Calculated properties

the reaction MoI* → Mo* + I* on Mo(110) precovered with 8.0 O per nm² (1.12 nm² cell) was studied in harmonic transition-state theory on r2SCAN+rVV10//rev-vdW-DF2 (remark: the same calculation in rev-vdW-DF2 missed its lab check on clean surfaces' barriers; the layer rearranges into a higher form than its reference, and a lower one may exist; the barrier may be too high, as the path starts above the reactants' lowest state), where its base-10 logarithm of the forward reaction rate constant in s⁻¹ at 200 °C equals 1.4, its base-10 logarithm of the forward reaction rate constant in s⁻¹ at 300 °C equals 3.4, its base-10 logarithm of the forward reaction rate constant in s⁻¹ at 400 °C equals 4.7 and its log10 of the backward rate constant in site⁻¹ s⁻¹ at 300 °C and unit coverages equals 6.3. Within harmonic transition-state theory on r2SCAN+rVV10//rev-vdW-DF2, the conversion of adsorbed NbBr5 and adsorbed SiCl3 into adsorbed NbBr4 and adsorbed SiBrCl3 on Si-terminated NbSi2(10-12) (remark: the same calculation in rev-vdW-DF2 missed its lab check on barriers; further bonds break past the saddle) is found to have a lg(kf/s⁻¹) at 200 °C, site-normalised, unit coverages of 0.8, a lg(kf/s⁻¹) at 300 °C, site-normalised, unit coverages of 2.8, a lg(kf/s⁻¹) at 400 °C, site-normalised, unit coverages of 4.3 and a log10 of the backward rate constant in site⁻¹ s⁻¹ at 300 °C and unit coverages of 3.9.